When the reaction AlCl3(py)* + pyridine(g) → AlCl3(py)2* (py = pyridine) at a top Al atom (originally bonded to 3 O) on bare a-Al₂O₃ slab (1.11 nm² cell) is calculated with r²SCAN+rVV10 (remark: not checked against measurements; a state may be metastable; crowded by its periodic images; one patch of a glass that a learned potential made), the reaction energy of the ligand's uptake is -0.59 eV. When the reaction Hf* + F* + SiH4(g) → HfH* + SiH3F(g) at a top Hf atom (originally bonded to 6 F; already out on the surface, 6.3 Å from its lattice site) on fluorinated m-HfO₂(1̄11) with 18.3 F/nm² (in a rebuilt form of the surface, 1.31 nm² cell) is calculated with RPBE//r²SCAN+rVV10 (remark: not checked against measurements; the surface has many rebuilt forms, and lower ones may exist; the surface is metastable, as it has a lower form), the reaction energy of the ligand's uptake is 1.83 eV. We ran rev-vdW-DF2//r²SCAN+rVV10 on the reaction Hf(NMe2)* + F* + HNMe2(g) → Hf(NMe2)2* + HF(g) at a top Hf atom (originally bonded to 6 F) on (1̄11) surface of HfF₄ (1.78 nm² cell) (remark: not checked against measurements; a state may be metastable) and found that its reaction energy of the ligand's uptake is 0.91 eV. We ran RPBE//r²SCAN+rVV10 on the reaction Ga* + F* + Si(CH3)3(OCH3)(g) → Ga(OCH3)* + SiF(CH3)3(g) at the added Ga atom (originally bonded to 6 F) on GaF3(01-12) with one added GaF3 unit (2.01 nm² cell) (remark: not checked against measurements; a state may be metastable) and found that its reaction energy of the ligand's uptake is -0.67 eV. When the reaction Ni(OCH3)* + F* + Si(CH3)3(OCH3)(g) → Ni(OCH3)2* + SiF(CH3)3(g) at a top Ni atom (originally bonded to 5 F) on NiF2(110) (1.20 nm² cell) is calculated with RPBE//r²SCAN+rVV10 (remark: not checked against measurements), the reaction energy of the ligand's uptake is -0.07 eV.